Within diffusion Monte Carlo on cohesion (with LDA's fixed nodes), C3Mg2 [C2/m, #12] is found to have an E_coh (DMC) of 5.04 eV per atom.
Within diffusion Monte Carlo on cohesion (with LDA's fixed nodes), beta-K2SO4-type K2O4Se is found to have an E_coh (DMC) of 3.77 eV per atom.
half-Heusler LiMgSb [F-43m] was studied in diffusion Monte Carlo on cohesion (with LDA's fixed nodes), where its E_coh (DMC) equals 2.61 eV per atom.
Ca4Se3Cl2 [C2/m] was studied in diffusion Monte Carlo on cohesion (with LDA's fixed nodes), where its E_coh (DMC) equals 4.45 eV per atom.
Within diffusion Monte Carlo on cohesion (with LDA's fixed nodes), CaMgP2Sr [Cmc21, #36] is found to have an E_coh (DMC) of 3.60 eV per atom.
Within diffusion Monte Carlo on cohesion (with LDA's fixed nodes), Rb2KScF6 [I4/m] is found to have an E_coh (DMC) of 4.79 eV per atom.
Within diffusion Monte Carlo on cohesion (with LDA's fixed nodes), AlKTe2 [I4/mcm, #140] is found to have an E_coh (DMC) of 3.31 eV per atom.
Within diffusion Monte Carlo on cohesion (with LDA's fixed nodes), RbS3Sb [P21, #4] is found to have an E_coh (DMC) of 3.13 eV per atom.
Within diffusion Monte Carlo on cohesion (with LDA's fixed nodes), olivine LiMgO4P is found to have an E_coh (DMC) of 5.28 eV per atom.
S4SiSr2 [P21/m, #11] was studied in diffusion Monte Carlo on cohesion (with LDA's fixed nodes), where its E_coh (DMC) equals 4.65 eV per atom.
As measured, AlP (F-43m) has a cohesive energy of 197.6 kcal/mol (atomization energy per formula unit). zincblende AlP [F-43m, #216] was studied in diffusion Monte Carlo on cohesion (with LDA's fixed nodes), where its E_coh (DMC) equals 4.23 eV per atom.
Within diffusion Monte Carlo on cohesion (with LDA's fixed nodes), OSc2Te2 [C2/m, #12] is found to have an E_coh (DMC) of 5.17 eV per atom.
ilmenite-type AsLiO3 was studied in diffusion Monte Carlo on cohesion (with LDA's fixed nodes), where its E_coh (DMC) equals 4.37 eV per atom.
BrIN2Sr4 [R-3m, #166] was studied in diffusion Monte Carlo on cohesion (with LDA's fixed nodes), where its E_coh (DMC) equals 3.81 eV per atom.
AsCaNSr2 [Imma, #74] was studied in diffusion Monte Carlo on cohesion (with LDA's fixed nodes), where its E_coh (DMC) equals 3.64 eV per atom.
Within diffusion Monte Carlo on cohesion (with LDA's fixed nodes), Mg2P2Se6 [R-3, #148] is found to have an E_coh (DMC) of 3.26 eV per atom.
Within diffusion Monte Carlo on cohesion (with LDA's fixed nodes), SiAsTe3 [R-3] is found to have an E_coh (DMC) of 2.96 eV per atom.
CaIF [P4/nmm] was studied in diffusion Monte Carlo on cohesion (with LDA's fixed nodes), where its E_coh (DMC) equals 4.49 eV per atom.
BaClN3 [P21/m, #11] was studied in diffusion Monte Carlo on cohesion (with LDA's fixed nodes), where its E_coh (DMC) equals 4.51 eV per atom.
Within diffusion Monte Carlo on cohesion (with LDA's fixed nodes), cubic perovskite CaF3Rb is found to have an E_coh (DMC) of 4.78 eV per atom.
Within diffusion Monte Carlo on cohesion (with LDA's fixed nodes), Ba2I5Rb [P21/c, #14] is found to have an E_coh (DMC) of 3.50 eV per atom.
Within diffusion Monte Carlo on cohesion (with LDA's fixed nodes), BeCsTe3Y [Cmcm, #63] is found to have an E_coh (DMC) of 3.882 eV per atom.
Within diffusion Monte Carlo on cohesion (with LDA's fixed nodes), CCl2N2Sr2 [C2/m, #12] is found to have an E_coh (DMC) of 5.14 eV per atom.
Within diffusion Monte Carlo on cohesion (with LDA's fixed nodes), B2S6Sr3 [C2/c, #15] is found to have an E_coh (DMC) of 4.78 eV per atom.
Within diffusion Monte Carlo on cohesion (with LDA's fixed nodes), Ca2F2S [P-3m1, #164] is found to have an E_coh (DMC) of 5.13 eV per atom.
Rb3OCl [Pnma] was studied in diffusion Monte Carlo on cohesion (with LDA's fixed nodes), where its E_coh (DMC) equals 2.88 eV per atom.
Al7N8Sc [Cm, #8] was studied in diffusion Monte Carlo on cohesion (with LDA's fixed nodes), where its E_coh (DMC) equals 5.86 eV per atom.
F6Te [R-3, #148] was studied in diffusion Monte Carlo on cohesion (with LDA's fixed nodes), where its E_coh (DMC) equals 3.02 eV per atom.
Within diffusion Monte Carlo on cohesion (with LDA's fixed nodes), BBa2BrO3 [P-3m1, #164] is found to have an E_coh (DMC) of 5.81 eV per atom.
Ba2O6SeSr [Fm-3m, #225] was studied in diffusion Monte Carlo on cohesion (with LDA's fixed nodes), where its E_coh (DMC) equals 4.66 eV per atom.
Within diffusion Monte Carlo on cohesion (with LDA's fixed nodes), BLiSi [P63mc, #186] is found to have an E_coh (DMC) of 4.15 eV per atom.
Within diffusion Monte Carlo on cohesion (with LDA's fixed nodes), SSeZr [P21/m, #11] is found to have an E_coh (DMC) of 5.484 eV per atom.